DFT results

| Formula | Space group | System | Functional | Result |
|---|---|---|---|---|
| NpSi$_{3}$ | P4/mmm | +0.8% isotropic strain within the (001) plane | PBEsol+D3(BJ) | net magnetic moment 0.00 μB/atom |
| RuNiAu5Al | Pmm2 | on the lattice of RuNiCu5Al | DFT-PBEsol | density of states within about 0.2 eV of the Fermi level 0.615 states/eV per atom |
| ScPd5Al4 | P4/mmm | - | HSE03 | volume 14.9 Å³/atom |
| Mn$_{2}$Au$_{4}$Ag$_{3}$ | C2/m | - | DFT-PBEsol | density of states within about 0.2 eV of the Fermi level 0.323 states/eV per atom; spin polarisation near the Fermi level -12.22 %; largest spin moment on one atom 4.031 μB |
| Ba$_{5}$BiSbO$_{2}$ | Cm | - | DFT-PBEsol | mean electron effective mass 0.74 m_e |
| Sr$_{4}$Mg$_{5}$La | P4/mmm | - | DFT-PBEsol | density of states within about 0.2 eV of the Fermi level 0.886 states/eV per atom; shear modulus (Hill average) 14.90 GPa; Young's modulus (Hill average) 36.92 GPa; elastic constant C11 33.65 GPa; elastic constant C12 19.96 GPa; elastic constant C13 18.04 GPa |
| Fe$_{3}$Ni | Cmmm | - | DFT-PBEsol | net magnetic moment 1.89 μB/atom |
| In$_{4}$N$_{2}$AsSb | P$\bar{4}$m2 | +1% [100] uniaxial strain | GAM | density of states within about 0.2 eV of the Fermi level 0.249 states/eV per atom |